amorphous WO3 with 4.1 × 10¹⁴ OH/cm² (model of W native oxide), reaction MoCp2H2 → MoH(C5H5)2* + H* (MoCp2H2 = bis(cyclopentadienyl)dihydridomolybdenum), 1.46 nm² cell by HSE06-D3(BJ)//r2SCAN+rVV10 (remark: not checked against measurements; one patch of a glass that a learned potential made) => reaction energy (from the separated reactants to the adsorbed products) -0.57 eV
pristine Pt(111), reaction Ru(tmm)(CO)3 → C7H5O3Ru* + H* (by C-H scission; Ru(tmm)(CO)3 = tricarbonyl(trimethylenemethane)ruthenium) at a full inhibitor layer of butanethiol (bound by BuSH → C4H9S* + ½ H2; 5.4 per nm²), less one molecule per cell,, 1.67 nm² cell by r2SCAN+rVV10 (remark: not checked against measurements) => reaction energy (from the separated reactants to the adsorbed products) 0.38 eV